Calculations on the band of the rock of CH3 bonded to C (mixed with the C-C stretch of CH3 bonded to C; 2 modes per cell) at the reacting site after the step O-SiMe3* + SiH2(NEt2)2 → O-SiH2(NEt2)* + SiMe3(NEt2) (earlier: SiMe3(NMe2) binds at O-H and loses NMe2 as HNMe2) on SiO₂(101) (α-cristobalite, 4.9 single silanols/nm²) (supercell cross-section 1.6 nm²) with r2SCAN+rVV10 (remark: not checked against measurements; the product may have lower forms) yield an infrared intensity (per cell, field normal to the surface) of 6.4 km/mol.